[DFT (LDA)] monoclinic CoGeRuSi(0 0 1) slab (space group P2₁, monoclinic), 14.1 Å film: density of states within about 0.2 eV of the Fermi level = 0.838 states/eV per atom, spin polarisation near the Fermi level = -13.04 %, largest spin moment on one atom = 0.502 μB
[RPBE+D3] trigonal AsGaInP (space group P3m1, trigonal), lead at the indium position (next to 3 As and 1 P), 1 in 8 (remark: doubtful: it includes the strain energy of another functional's geometry): substitution energy = 1.1 eV